With ωB97X-D3(BJ), we obtain for the gas-phase protolysis MoO2Br2 + CH3CH2OH → MoO2(CH3CH2O)Br + HBr an entropy of activation at 298 K and 1 bar (singlet pathway, from separated reactants) of -170.3 J/(mol K) and a vibrational zero-point component of Δ‡H on the singlet PES referenced to the separated reactants of -11.0 kJ/mol.

With LDA, we obtain for rock salt AlN with P on 8.33% of the anion sites (fully relaxed Al₄₈P₄N₄₄ supercell) (remark: not checked against measurements) a unit-cell dimension a of 4.121 Å.

Calculations on Hf substituting for one Si atom at a depth of 1.9 Å in Co/Si-terminated CoSi₂(110) with r2SCAN+rVV10 on rescaled rev-vdW-DF2 geometries (remark: the same calculation in rev-vdW-DF2 missed its lab check on pure metals) yield an E_sub (Hf replacing Si, solid Hf and Si as references) of 0.32 eV and an E_seg (vs. equivalent site 3.8 Å deep, negative when this site is preferred) of -0.18 eV.

With HSE06, we obtain for the Mn interstitial in cubic Y₂O₃ (Ia3̄, No. 206) (in the lowest-energy configuration along its migration path) (remark: a rival form or path lies close; the supercell may bias an open shell's anisotropy; not checked against measurements) a lowest principal value of the elastic dipole tensor for q = +2, E_F = E_VBM (positive = expansive) of 9.4 eV, an intermediate principal value of the force dipole tensor (elastic dipole, positive for dilation of the crystal) in the +2 charge state, E_F at the valence band top of 11.3 eV and a highest principal component of the elastic dipole tensor, P_max (charge state +2, Fermi level at the valence band maximum, positive for expansion of the host) of 13.7 eV.

With GGA-PBEsol, we obtain for randomly placed Pt atoms on Ni sites in NiSi₂ (Fm3̄m, No. 225) (defect-to-lattice-site ratio 2.9:100, corresponding to 9% of the nickel positions) a root mean square deviation (RMSD) of atomic positions from the lattice sites of 0.07 Å and an ε₁,max over all cells, relative to the perfect crystal at equal volume, ±2 points of 0.6 %.

With ωB97M-V//r2SCAN+rVV10, we obtain for the ligand transfer F* + Ga(CH3)3 → CH3* + GaF(CH3)2, which hands CH3 to a top Al atom (originally bonded to 4 F and 2 O) on AlOF (amorphous) (surface unit cell of 1.39 nm²) (remark: not checked against measurements; one site of one small amorphous model; the starting site has a lower form) an energy of the lowest-energy bound state located relative to the separated reactants of -1.62 eV.

With r²SCAN, we obtain for a Ga atom (bonded to 5 O; 2.57 Å from the defect) at an O vacancy (charge +2; the missing O was bonded to 2 In and 2 Ga; nearest metals Ga at 2.4 Å, In at 2.5 Å, Ga at 2.6 Å, In at 2.9 Å and In at 3.6 Å) in amorphous In-Ga-Zn oxide (In:Ga:Zn = 2:3:1) (remark: such values missed their lab check; a learned potential made the glass) a ⁷¹Ga quadrupole coupling constant (C_Q) of 23.0 MHz and an asymmetry parameter η of the electric field gradient tensor of 0.10.

With RPBE on r2SCAN geometries, we obtain for Fe migration by the vacancy mechanism in Ru2Al3 (I4/mmm) (on Al's site, paired with a vacancy of Al) (remark: not checked against measurements; an upper bound; activation energies built on it missed their lab check) a migration energy in the (001) plane of 0.78 eV, an upper-bound activation energy for migration in three dimensions of 2.91 eV and an E_saddle,max (solute hops) − E_min (solute–vacancy pair) of 0.55 eV.

With harmonic transition-state theory on RPBE//rev-vdW-DF2, we obtain for the surface reaction CH₃C(O)CHC(CH₂)O(ads) + O(ads) → CH₂C(O)CHC(CH₂)O(ads) + OH(ads) on Ir(100) a log10 of the forward rate coefficient in s⁻¹ per surface site at 200 °C, for unit coverages of the reactants of 6.3, a log10 of the forward rate coefficient in s⁻¹ per surface site at 300 °C, for unit coverages of the reactants of 7.5, a log10 of the forward rate coefficient in s⁻¹ per surface site at 400 °C, for unit coverages of the reactants of 8.4 and a log₁₀(k_−1/s⁻¹), reverse step, per site with θ = 1 for each reacting adsorbate, T = 300 °C of 3.9.

Calculations on the product complex of the gas-phase silylation Ru(CH2CHCH2)2(cod) + SiH4 → Ru(CH2CHCH2)(SiH3)(cod) + CH3CHCH2 (singlet; cod: 1,5-cyclooctadiene) with ωB97X-D3(BJ) yield a ruthenium–carbon distance for the bond that the reaction cleaves of 2.19 Å, a Mayer bond order (MBO) of the Ru–C bond cleaved during the reaction of 1.14, a hydrogen–silicon distance for the bond that the reaction cleaves of 2.67 Å, a Mayer bond order (MBO) of the H–Si bond cleaved during the reaction of 0.00, a Ru–Si distance (bond formed in the reaction) of 2.43 Å and a Mayer bond order of the new Ru–Si bond made by the reaction of 0.79.

With transition-state theory on PBEsol, we obtain for a lone Co adatom on the Pb-alloyed Ru(0001) surface, with Pb in 25% of top-layer sites (remark: not checked against measurements; a lower site may have been missed; the adatom is metastable, as it's lower once it enters or rearranges the surface; a lower route may have been missed; the added element's arrangement is assumed) a hopping rate per path in the easiest direction at 25 °C of 4.5e-05 s⁻¹, a hopping rate per path in the easiest direction at 100 °C of 0.13 s⁻¹, a hopping rate per path in the easiest direction at 250 °C of 1100 s⁻¹ and a hopping rate per path in the easiest direction at 400 °C of 180000 s⁻¹.

Calculations on a T-phase (P4mm) PbTiO₃ (001) layer between two grounded Fe (001) contacts (monodomain ferroelectric of 17 cation planes with TiO₂ terminations, bcc iron epitaxially strained to it, atomically sharp interfaces) with r2SCAN+rVV10 (remark: not checked against measurements; carriers spilled into the film in r2SCAN+rVV10, so barriers and fields reflect a pinned band edge, not the interface) yield an out-of-plane electric field in the film (negative when opposite to the polarization) of -1.3 MV/cm.